{"formula": "α-cristobalite SiO2(101) with 4.9 single silanols per nm²", "case": "band of the Hf-Cl stretch of Cl bonded to Hf (mixed with the motion of the slab's own bonds; 3 modes per cell) at the reacting site after the step Al-O-H* + HfCl4 → Al-O-HfCl3* + HCl (earlier: AlMe3 monomer binds at O-H and loses Me as CH4, then H2O replaces the grafted group's Me with OH, releasing CH4 (twice)), 1.6 nm² cell", "xc": "r²SCAN+rVV10", "remark": "the product may have lower forms", "mean length of the bonds involved in the stretch [angstrom]": 2.343, "longitudinal Cartesian force constant between the bonded atoms [eV/Å²]": 13.3}
{"formula": "β-Si3N4(0001) with OH and NH coverages of 6.0 and 6.0 nm⁻²", "case": "band of the O-H stretch of hydrogen-bonded OH bonded to Si (4 modes per cell) at the reacting site before the step O-H* + Hf(NMe2)4 → O-Hf(NMe2)3* + HNMe2, 1.5 nm² cell", "xc": "GGA-PBEsol", "mean length of the bonds involved in the stretch [angstrom]": 0.995}
{"formula": "amorphous InGaZnO4 with 6.9 OH/nm²", "case": "band of the Zn-O stretch of O bonded to Ga and Zn (mixed with the Ga-O stretch of O bonded to Ga and Zn; one mode per cell) at the reacting site after the step O-H* + O-ZnEt* → (O)2Zn* + C2H6 (earlier: ZnEt2 binds at O-H and loses Et as C2H6), 1.2 nm² cell", "xc": "rev-vdW-DF2", "remark": "one small patch, and a learned potential made the glass; the product may have lower forms", "mean length of the bonds involved in the stretch [angstrom]": 1.815}
{"formula": "NH2/H-terminated Si(100)-(2×1) (one of each per dimer, all NH2 on the same side of the dimer row)", "case": "band of the N-C stretch of CH2 bonded to C and N (mixed with the N-C stretch of CH3 bonded to N; the higher in wavenumber of 2 such; 3 modes per cell) at the reacting site after the step N-H* + Hf(NEtMe)4 → N-Hf(NEtMe)3* + HNEtMe, 1.2 nm² cell", "xc": "r²SCAN+rVV10", "remark": "the product may have lower forms", "mean length of the bonds involved in the stretch [angstrom]": 1.453, "longitudinal Cartesian force constant between the bonded atoms [eV/Å²]": 18.6, "relative weight of the specified vibration in the band [%]": 44}